* rhombohedral Au8Ca3Sb (R3m): r2SCAN density of states at the Fermi level with spin-orbit coupling 0.37 per eV per atom